Computed values

Q: What does LC-ωPBE give for a threefold As with two Ga and one As neighbour, carrying a dangling bond, near the interface of Al₂O₃ on As-terminated GaAs(001) (1.2 Å into the GaAs from interface 1, the upper As-terminated (001) face of GaAs against Al2O3, total charge 0, reaction: among the atoms of As• + HCl, a step that breaks Cl-H and forms As-H) (remark: one path at one site in one model; not checked against measurements)?
A: The energy of the initial state relative to the neutral passivated site alone and a free H atom is -1.06 eV and the energy of the final state relative to the neutral passivated site alone and a free H atom is -3.23 eV.